the perovskite modification of SrTiO3 ((001) film at +2% biaxial strain, space group Ima2, pseudocubic axes a ≤ b) was studied in r2SCAN+rVV10 (remark: this method missed its lab check; the cell is polar, so this may be a frozen ferroelectric's response; r2SCAN+rVV10 missed a lab check of how strain shifts anatase's soft mode; omits the quantum motion that keeps real SrTiO3 non-polar), where its polar soft-mode frequency ω_SM along a equals 51 cm^-1, its wavenumber of the soft transverse optical phonon polarised along b equals 51 cm^-1, its soft-mode frequency (E ∥ c) equals 145 cm^-1, its proportion of the ionic dielectric response along a arising from the soft phonon equals 0.24, its ratio of the soft-mode dielectric strength to the ionic permittivity along b equals 0.23 and its soft-mode fraction of the ionic dielectric constant along c equals 0.49. An O atom (bonded to 1 In and 3 Zn at 1.96 to 2.13 Å) in amorphous InGaZnO4 (cooled at 3 K/ps) (defect-free, quenched sample 7) was studied in LAK on r2SCAN geometries (remark: such values missed their lab check; a learned potential made the glass), where its NQCC C_Q for ¹⁷O equals -1.98 MHz. Within rev-vdW-DF2//r2SCAN+rVV10, the reaction [C2H6N]* + HfCp2Cl2 → Cl* + [C2H6N]Hf(C5H5)2Cl (HfCp2Cl2 = dichlorobis(cyclopentadienyl)hafnium) at a full inhibitor layer of bis(dimethylamino)dimethylsilane (bound by SiMe2(NMe2)2 → SiC4H12N* + C2H6N*; 1.3 per nm²) on clean W(110) (1.48 nm² cell) (remark: not checked against measurements) is found to have a ΔE_rxn (separated reactants → adsorbed products) of -0.01 eV and an energy of the separated products relative to the separated reactants of 0.77 eV. water-induced In–O bond scission in aqueous InF2(H2O)-OIn(OH)2(H2O) (a molecular model of In2O3) (3 further explicit waters, in pure water, hydrolysis) was studied in PBE0-D3(BJ)/SMD//B3LYP-D4 (remark: this method missed its lab check; the change with temperature is unreliable; the metal has fewer neighbors than in many solids, so may react far more easily than its film; the metal may hold too few waters; ωB97M-V's barriers on metals are below measured ones; forms with a further bridge, which can be much lower, were left out), where its log10 of the Eyring rate constant per bond (s⁻¹) in pure water at 80 °C equals 6.3 and its log10 of the Eyring rate constant per bond (s⁻¹) in pure water at 160 °C equals 7.4. imidazole adsorbed on bare Cu2O(111) (coverage 0.81 per nm², intact) was studied in r2SCAN+rVV10, where its closest bonding distance of adsorbate N to surface Cu equals 1.86 Å and its largest change in carbon-nitrogen bond length on adsorption equals 0.016 Å. the gas-phase ligand exchange RhCl3 + Zn(C2H5)2 → Rh(C2H5)Cl2 + Zn(C2H5)Cl was studied in transition-state theory with Eckart tunneling on PBE0-D3(BJ)//ωB97X-D3(BJ) (remark: not checked against measurements; a ground state's spin is unsure; overstated, as the saddle lies below the reactants; the pair may be trapped as a complex), where its decadic logarithm of the reaction rate constant in cm³ per molecule per second at 100 °C in the high-pressure limit equals -10.2, its decadic logarithm of the reaction rate constant in cm³ per molecule per second at 200 °C in the high-pressure limit equals -11.1, its decadic logarithm of the reaction rate constant in cm³ per molecule per second at 300 °C in the high-pressure limit equals -11.8 and its decadic logarithm of the reaction rate constant in cm³ per molecule per second at 400 °C in the high-pressure limit equals -12.2. Hf0.5Zr0.5O2, polar orthorhombic Pca21 structure, O sublattice 1.56% vacant with no charge compensation ((001) film at -2% biaxial strain, one quasi-random Hf16Zr16O63 cell, single domain, axis 1 the long one and 3 along the polarization as counted from fluorite) was studied in DFT (LDA) (remark: not checked against measurements), where its d33,eff of a clamped film along the film normal equals -3.11 pm/V. An O atom (bonded to 2 In and 1 Ga; 3.28 Å from the defect) at interstitial H (charge +1; as a hydroxyl; nearest metals In at 2.6 Å, In at 2.7 Å, In at 2.8 Å, Ga at 2.9 Å and In at 3.5 Å) in a-InGaO (In:Ga = 3:1) was studied in HSE06 on r2SCAN geometries (remark: such values missed their lab check; a learned potential made the glass), where its NQCC C_Q for ¹⁷O equals 5.87 MHz. An oxygen monovacancy in A-La2O3 (in its lowest form at each charge) was studied in hybrid DFT (HSE06) (remark: not checked against measurements), where its shift of the defect formation energy on -1.5% hydrostatic volume change, q = +2, Fermi level pinned at the valence band maximum equals 41 meV, its shift of the defect formation energy on +1.5% hydrostatic volume change, q = +2, Fermi level pinned at the valence band maximum equals -50 meV, its change in defect formation energy at -2% biaxial strain in the (001) plane for charge state +2, with the Fermi level at the VBM equals 63 meV, its change in defect formation energy at +2% biaxial strain in the (001) plane for charge state +2, with the Fermi level at the VBM equals 69 meV, its strain-induced shift in formation energy for charge state q = +2 with E_F at the valence band maximum, uniaxial stress along [100], ε = -1% equals 66 meV and its strain-induced shift in formation energy for charge state q = +2 with E_F at the valence band maximum, uniaxial stress along [100], ε = +1% equals 26 meV. Within r2SCAN+rVV10, a free-standing (-111) film of 5 cation layers cut from monoclinic (P21/c) ZrO2 (with 1 HF taken up on each face per 44 Å² cell) (remark: the same calculation in HSE06 missed its lab check; sensitive to the arrangement of H; the k-mesh can miss a band edge) is found to have an ionisation energy I from bulk E_v (mean of top and bottom faces) of 6.75 eV. the aqueous cleavage of the Si-O bond of SiF-O at a corner of the cage Si4O6, whose other corners bear H (a cluster model of SiO2) by F⁻ (3 further explicit waters, etchant at 1 mol/L, associative path) was studied in r2SCAN-D4/SMD//B3LYP-D4 (remark: this method missed its lab check; the change with temperature is unreliable; rough, as its top isn't a saddle), where its common logarithm of the transition-state theory (TST) rate per bond per second in 1 molar etchant at 80 °C equals 5.4. Ge on In's site in InAl7N8 (space group Cm) (an ordered alloy, with the pure elements as reservoirs) was studied in r2SCAN with HSE06 band edges (remark: not checked against measurements), where its formation energy with the Fermi level at midgap equals -1.30 eV and its most stable charge state with the Fermi level at midgap equals 1 e. the second transition state in the aqueous cleavage of the Si-O bond of Si(OH)F2-OSiH3 (a cluster model of SiO2) by HF2⁻ (1 further explicit water, etchant at 1 mol/L, associative path; at this point: Si-O breaks and H transfer) was studied in ωB97M-V/SMD//B3LYP-D4, where its Wiberg bond index of the Si–O bond to the leaving group equals 0.24, its IAO charge on the central Si atom equals 2.05 e and its leaving O atom charge (IAO) equals -0.89 e. An O atom (neighbours Zn at 1.93 Å (which has 5 O), In at 2.12 Å (6 O), In at 2.15 Å (6 O), In at 2.27 Å (6 O)) in a-InZnO (In:Zn = 1:1) (defect-free, quenched sample 3, 1 eV broadening, energy scale calibrated to ZnO's measured peak) was studied in r2SCAN with half a core hole (remark: such values missed their lab check; a learned potential made the glass), where its oxygen K-edge XAS onset (0.25 Mb cross-section threshold) equals 531.89 eV, its centre of gravity of the oxygen K-edge X-ray absorption spectrum over 528–548 eV equals 538.70 eV, its O K-edge NEXAFS peak position (1st of 3) equals 533.7 eV, its photon energy of O K-edge absorption peak 2 of 3 equals 537.8 eV and its O K-edge absorption peak energy (3rd of 3 peaks) equals 541.1 eV. Within ωB97M-V//ωB97X-D3(BJ), the gas-phase dissociation Hdmamp⁺ → CH2NMe2 + (CH3)2COH⁺ (parent molecule: 1-dimethylamino-2-methyl-2-propanol) (remark: not checked against measurements) is found to have a D(0 K) of 1.83 eV. S at the Rh/β-Si3N4 coincidence phase boundary, (111) plane of Rh against (0001) plane of β-Si3N4 (most stable site, one solute atom per 1.56 nm², matched at 25:3 surface cells, rotated by 30°, Si3N4 strained by 2% and 2%) was studied in DFT (r2SCAN) (remark: an idealized interface, with no sites tried inside the Si3N4), where its nearest Rh neighbour distance from the S solute equals 2.37 Å, its net atomic charge of the S solute (Bader) equals -0.36 e and its site volume of the S solute from Voronoi tessellation equals 13.9 Å^3. Within HSE06 on r2SCAN+rVV10 geometries, a 5-layer stack of WS2 in AbA BcB AbA BcB CaC stacking (sites lettered from the bottom, anions in capitals) (remark: not checked against measurements) is found to have a zone-center VBM energy with the top-side vacuum level set to zero of -5.586 eV, a layer 1 character of the valence-band maximum (bottom layer = 1) of 5 %, a layer 2 character of the valence-band maximum (bottom layer = 1) of 23 %, a layer 3 character of the valence-band maximum (bottom layer = 1) of 33 %, a layer 4 character of the valence-band maximum (bottom layer = 1) of 30 % and a layer 5 character of the valence-band maximum (bottom layer = 1) of 9 %. La on Ru's site in a stack of amorphous HfO2 between Ru(0001) electrodes (1.0 Å from the electrode's outer plane at interface 1, at a site bonded to 1 Hf + 9 Ru, 10.5×10¹³ per cm²) was studied in hybrid DFT (HSE06) (remark: one site in one model; the defect moves or rebonds away from this site; run without spin), where its Bader charge of the La atom equals 1.51 e. Within a collision-limit estimate on ωB97M(2)//PBE0-D3(BJ) with Lindemann falloff, the gas-phase reaction Mo(PhEt)2 → Mo(PhEt) + PhEt (PhEt: ethylbenzene) (remark: not checked against measurements) is found to have a log k upper limit (base 10, k in s⁻¹) at 300 °C and 100 Pa N2 of -14.7. a (111)-stacked superlattice of perovskite-structured SrTiO3 and SrZrO3 (2 and 2 cation planes in turn, stress-free, space group Pc) was studied in DFT (PBEsol) (remark: not checked against measurements), where its lowest zone-center optical phonon frequency of the 40-atom cell without LO-TO splitting equals 67 cm^-1 and its maximum optical phonon frequency at Γ (40-atom cell, LO–TO splitting neglected) equals 813 cm^-1. Within HSE06-D3(BJ)//r2SCAN+rVV10, the reaction Br* + H* → HBr(g) (recombinative desorption) at facing atoms of two dimer rows (Si-Br and Si-H) on otherwise clean Si(001)-(2×1) surface (2.36 nm² cell) (remark: not checked against measurements; a state with two lone dangling bonds may have a lower, spin-polarized form) is found to have an energy of reaction to the separated products of 2.72 eV. AlClI2* → AlI2* + Cl* on Al/Co-terminated CoAl(110) was studied in harmonic transition-state theory on RPBE//rev-vdW-DF2, where its log10 of the reactive uptake coefficient per gas-surface collision at T = 300 °C equals 0.0. Interstitial hydrogen in zinc-blende InP (charge +1, no free-carrier scattering, 1e20 defects/cm³) was studied in PBEsol (partly with r2SCAN force constants) + T-matrix and Boltzmann transport (remark: the same calculation in r2SCAN missed its lab check on dopants that give free carriers; the defect's scattering is probably a little low; rough, as an atom is too loosely held to be harmonic), where its κ_L (300 K, massless defect, IFC perturbation only) equals 17.1 W/(m K). BHCl2(a) → BCl2(a) + H(a) on the Co(0001) facet was studied in r2SCAN+rVV10//rev-vdW-DF2 (remark: the same calculation in rev-vdW-DF2 missed its lab check), where its activation energy (E_a) relative to the adsorbed reactant state equals 0.33 eV and its transition-state level on the energy profile, with the gas-phase reactant as zero equals -1.56 eV.